Formula, Symmetry, System, Functional, Static dielectric constant ε_0, lab value
BaSrCaS3, #12, -, PBEsol, 13.2, -
CsRbTe, #216, -, r2SCAN, 5.8, -
AsNO, P32, on the lattice of PNO, PBEsol, 10.0, -
Rb2KTeF, #123, -, r2SCAN, 9.2, -
CdMgS2, #31, uniaxial strain ε = +1.2% along [001], r2SCAN+D3(BJ)-ATM, 7.4, -
SrCaO4, #12, -, r2SCAN, 11.4, -
CsCl3, #166, -, r2SCAN+D3(BJ)-ATM, 8.1, -
In2Ga2AlAs2P3, Cm, -, r2SCAN, 12.3, -
zinc metatitanate, #36, uniaxial strain ε = -1.5% along [010], PBEsol, 90.9, "unstrained ZnTiO3 (ilmenite, R-3): static permittivity = 21 (ceramic, microwave, about 10 GHz)"
Ga4S4TeSe, #44, keeping the Al4S4TeSe lattice, r2SCAN, 8.0, -
Bi2GeO5, #36, (100) plane strained biaxially by -0.75%, PBEsol, 31.5, -
LiAgAl2S4, #121, -, PBEsol, 7.6, -